DFT results

V4C2GaSn (P-6m2); HSE06; formation energy per atom -0.5 eV/atom